Computed values

formula & symmetry & case & method & remark & result & lab value \\
\hline
ordered In₀.₅Ga₀.₅Se(110) & P4/mmm & 8.6 Å slab & vdW-DF-C09 & - & work function Φ 4.75 eV & - \\
S2 Sn1 & I4₁/amd & P incorporated on the S sublattice, site fraction 1/16 & PBEsol & - & net spin magnetic moment per cell 0.997 μ_B; maximum local spin moment 0.245 μ_B & - \\
orthorhombic GeS & Pnma & Br substituting for S, under +1.2% of biaxial strain in the (100) plane, 12.5% Br & rev-vdW-DF2 & - & lattice constant a 10.80 Å; cell parameter along the b axis 3.732 Å; cell length c 4.331 Å; average distance from the impurity site to the 3 nearest atoms 2.863 Å; relative change in volume per atom 2.393 % & - \\
WReO6 & P4/mmm & N substituting for O (next to 2 Re), 1 in 24 & PBE & doubtful & substitutional energy 3.13 eV & - \\
Ge1 N4 Si2 & P2₁/m & neutral vacancy on the N sublattice (site 4 of 4), 28 atoms/cell & HSE06+D3(BJ) & doubtful & net spin magnetic moment per cell 0.012 μ_B; maximum local spin moment 0.002 μ_B & - \\
Al1 Cu1 Se2 & Amm2 & ultrathin sheet, 3 layers thick & LDA+SOC & - & DOS near EF (about ±0.2 eV) 0.202 states/eV per atom & - \\
A15 Ti₃Sb & - & P incorporated on the Sb sublattice, P doping level: 12.5% & PBE & - & lattice constant a 5.187 Å; average distance from the impurity site to the 12 nearest atoms 2.750 Å; relative change in volume per atom -1.935 % & - \\
Al1 In1 Mg1 O4 & R3m & Pb incorporated on the Al sublattice, site fraction 1/4 & PBEsol & - & lattice constant a 3.353 Å; cell length c 25.53 Å; average distance from the impurity site to the 5 nearest atoms 2.182 Å; relative change in volume per atom 6.045 % & - \\
SnGeSi8C10 & P1 & - & PET-MAD-S 1.6 (machine-learned potential) & - & E_f -0.13 eV/atom & - \\
Bi2 Mn1 Te4 & R3̄m & Pb incorporated on the Mn sublattice, site fraction 1/4 & vdW-DF & - & net spin magnetic moment per cell 15 μ_B; maximum local spin moment 4.311 μ_B & - \\
tetragonal WSi₂(110) & I4/mmm & 11.3 Å slab & optB88-vdW & doubtful: it includes the strain energy of another functional's geometry & γ_surf 2.35 J m⁻² & - \\
Pd1 Pt1 W1 & Imm2 & neutral W on the Pd site, biaxially strained by -1.2% in the (001) plane (ordered-cell indices), supercell of 27 atoms, chemical potentials of the pure elements & PET-OMAD-S (machine-learned potential) & - & E_f 0.92 eV & - \\
ordered CdSe₀.₇₅S₀.₂₅ & P4̄3m & - & PET-OMAD-S+D3(BJ) (machine-learned potential) & - & Debye temperature ΘD from the average sound velocity 174.6 K & - \\
Cl6 Cs2 Re1 & Fm3̄m & neutral vacancy on the Cs sublattice, relative to the pure elements, supercell of 36 atoms & PBE & - & E_f 4.07 eV & - \\
In2S2Se & C2 & (100) surface, 19.8 Å film & PBE & - & CBM depth below vacuum 5.50 eV & - \\
fluorite-type Al2Cu & Fm-3m & (111) surface, 16.5 Å film & LDA & - & DOS near EF (about ±0.2 eV) 0.423 states/eV per atom & - \\
Ga1 Se1 Te1 Tl1 & R3m & - & PET-MAD-S 1.6+D3(BJ) (machine-learned potential) & - & cell volume per atom 30.2 Å^3/atom & - \\
Be1 Ta2 & I4/mcm & - & revPBE & doubtful: it includes the strain energy of another functional's geometry & E_f -0.18 eV/atom & - \\
θ-TaN(112̄0) & P6̄m2 & 8.8 Å slab & PBEsol & - & work function Φ 4.51 eV & TaN (phase not stated): work function 4.3 eV (film, approximate, gate metal) \\
ZnSiN2 & P3m1 & - & PBE & - & calculated minimum direct band gap 0.753 eV & - \\
Mg3ZnO4 & Pm-3m & neutral Mg vacancy, 32-atom cell & PBEsol & - & mean outward displacement of first-shell atoms from the defect site 0.112 Å; maximum host-atom displacement 0.122 Å & - \\
LaIrGe3 & I4mm & - & r²SCAN & - & DOS near EF (about ±0.2 eV) 0.288 states/eV per atom & - \\
C2 Cs2 Pt1(112̄0) & P3̄m1 & 11.5 Å slab & HSE06@PBE & - & CBM depth below vacuum 1.02 eV & - \\
B1 Mn2(101) & I4/mcm & 8.0 Å slab & revPBE & doubtful & DOS near EF (about ±0.2 eV) 1.232 states/eV per atom & - \\